Computed values

Within CCSD(T)//ωB97X-D3(BJ), the gas-phase ligand exchange MoF6 + AlH3 → MoHF5 + AlH2F (remark: not checked against measurements) is found to have a ΔH$_{rxn}$ at 298 K of -81.4 kJ mol⁻¹.

the ligand redistribution TaI$_5$(g) + Al(CH$_3$)$_3$(g) → Ta(CH$_3$)I$_4$(g) + Al(CH$_3$)$_2$I(g) was studied in r2SCAN-D4//ωB97X-D3(BJ) (remark: not checked against measurements), where its ΔH$_{rxn}$ at 298 K equals -33.8 kJ mol⁻¹.

the gas-phase oxidative addition Rh(C2H4)Cp + NH3 → RhH(C2H4)(NH2)Cp was studied in CCSD(T)//ωB97X-D3(BJ) (remark: the same calculation in ωB97M-V missed its lab check on transition metals' reaction enthalpies), where its ΔH$_{rxn}$ at 298 K equals -16.9 kJ mol⁻¹.

the gas-phase reaction RuOF2 → RuF2 + O was studied in CCSD(T)//PBE0-D3(BJ) (remark: not checked against measurements; a ground state's spin is unsure; spin-orbit coupling is treated only roughly), where its enthalpy of reaction at 298 K equals 412.6 kJ mol⁻¹.